Calculated properties

Formula & Theory & Remark & Result \\
\hline
I4/mmm KrF2(112) on F-43m TiPtGe(110) & r2SCAN+rVV10 & - & work of separation 5.80 J/m²; smallest cross-interface atomic separation 1.79 Å; interfacial dipole 1.76 eV \\
Ag$_{2}$SO$_{4}$ (011) [Fddd] on top of BaTiO$_{3}$ (11-20) [R3m] & r2SCAN+rVV10 & - & work of separation 1.28 J/m²; smallest cross-interface atomic separation 2.31 Å; interfacial dipole -0.327 eV \\
Ar (100) [Fm-3m] on top of MgS (100) [Fm-3m] & r2SCAN+rVV10 & - & work of separation 0.174 J/m²; smallest cross-interface atomic separation 3.38 Å; interfacial dipole -0.447 eV \\
Fd-3m MgAl2O4(110) on Pm-3m RbGeI3(110) & r2SCAN+rVV10 & - & work of separation 0.606 J/m²; smallest cross-interface atomic separation 1.93 Å; interfacial dipole -2.15 eV \\
CoPt (100) [P4/mmm] on top of ZrPtGe (100) [Pnma] & r2SCAN+rVV10 & - & work of separation 5.32 J/m²; smallest cross-interface atomic separation 2.61 Å; contact potential difference Φ(CoPt) − Φ(ZrPtGe) 1.10 eV \\
Be (0001) [P6$_{3}$/mmc] on top of SrZrO$_{3}$ (100) [Pm-3m] & r2SCAN+rVV10 & this method failed a lab check: work of separation & work of separation 1.23 J/m² \\
BaTiO$_{3}$ (010) [Amm2] on top of TiS$_{3}$ (001) [P2$_{1}$/m] & r2SCAN+rVV10 & - & work of separation 0.327 J/m²; smallest cross-interface atomic separation 2.79 Å; interfacial dipole 0.0782 eV \\
WS$_{2}$ (0001) [P6$_{3}$/mmc] on top of MoTe$_{2}$ (0001) [P6$_{3}$/mmc] & r2SCAN+rVV10 & - & work of separation 0.321 J/m²; smallest cross-interface atomic separation 3.67 Å; interfacial dipole 0.0500 eV \\
R-3m PdCoO2(0001) on Fm-3m CaO(100) & r2SCAN+rVV10 & this method failed a lab check: work of separation & work of separation 1.61 J/m² \\
Fm-3m Ag(111) on R-3 ZnGeO3(0001) & r2SCAN+rVV10 & this method failed a lab check: work of separation & work of separation 1.07 J/m² \\
MgAl$_{2}$O$_{4}$ (111) [Fd-3m] on top of RuSb$_{2}$ (010) [Pnnm] & r2SCAN+rVV10 & - & work of separation 1.39 J/m²; smallest cross-interface atomic separation 2.21 Å; interfacial dipole -3.47 eV \\
Al (100) [Fm-3m] on top of NbO$_{2}$ (101) [I4$_{1}$/a], lattice match 2 & r2SCAN+rVV10 & this method failed a lab check: work of separation & work of separation 1.36 J/m² \\
LiF (100) [Fm-3m] on top of B$_{6}$O (10-11) [R-3m] & r2SCAN+rVV10 & - & work of separation 1.22 J/m²; smallest cross-interface atomic separation 1.43 Å; interfacial dipole -2.61 eV \\
Fm-3m TbAs(100) on Immm Na2PtO2(001), fit 2 & r2SCAN+rVV10 & this method failed a lab check: work of separation & work of separation 0.631 J/m² \\
Cu (001) bonded to Ca-terminated CaSnO$_{3}$ (010) & r2SCAN+rVV10 & this method failed a lab check: a work of adhesion's change between two substrates & work of separation 1.04 J/m²; work of adhesion W$_{ad}$ (at most 2γ_metal) 1.04 J/m²; contact angle (CA) 119 ° \\
Ca$_{4}$Bi$_{2}$O (001) [I4/mmm] on top of MgAl$_{2}$Se$_{4}$ (0001) [R-3m] & r2SCAN+rVV10 & - & work of separation 0.258 J/m²; smallest cross-interface atomic separation 3.54 Å; interfacial dipole 0.170 eV \\
InGaN$_{2}$ (100) [Pmc2$_{1}$] [wurtzite (11-20)] on top of SrSnO$_{3}$ (010) [Pnma] & r2SCAN+rVV10 & - & work of separation 3.29 J/m²; smallest cross-interface atomic separation 2.09 Å; interfacial dipole 0.508 eV \\
SrAg$_{5}$ (11-21) [P6/mmm] on top of Bi$_{2}$Ir$_{2}$O$_{7}$ (100) [Fd-3m] & r2SCAN+rVV10 & - & work of separation 1.76 J/m²; smallest cross-interface atomic separation 2.40 Å; contact potential difference Φ(SrAg$_{5}$) − Φ(Bi$_{2}$Ir$_{2}$O$_{7}$) -0.739 eV \\
InSe (0001) [P6$_{3}$/mmc] on top of BaSnO$_{3}$ (100) [Pm-3m] & r2SCAN+rVV10 & - & work of separation 0.359 J/m²; smallest cross-interface atomic separation 3.07 Å; interfacial dipole -0.371 eV \\
Zn$_{2}$V$_{2}$O$_{7}$ (021) [C2/m] on top of GaSb (110) [F-43m] & r2SCAN+rVV10 & - & work of separation 0.804 J/m²; smallest cross-interface atomic separation 1.92 Å; interfacial dipole 1.14 eV \\
Na (100) [Im-3m] on top of WSi$_{2}$ (101) [I4/mmm], lattice match 2 & r2SCAN+rVV10 & - & work of separation 1.53 J/m²; smallest cross-interface atomic separation 2.90 Å; contact potential difference Φ(Na) − Φ(WSi$_{2}$) -2.50 eV \\
Fm-3m MgO(100) on I41/amd BaCu2O2(001), fit 2 & r2SCAN+rVV10 & - & work of separation 0.811 J/m²; smallest cross-interface atomic separation 2.10 Å; interfacial dipole 0.922 eV \\
Na (110) [Im-3m] on top of ScSi (111) [Cmcm] & r2SCAN+rVV10 & - & work of separation 0.905 J/m²; smallest cross-interface atomic separation 2.89 Å; contact potential difference Φ(Na) − Φ(ScSi) -1.23 eV \\
LaN (100) [Fm-3m] on top of MgSe (100) [Fm-3m] & r2SCAN+rVV10 & - & work of separation 1.17 J/m²; smallest cross-interface atomic separation 2.39 Å; interfacial dipole -2.53 eV \\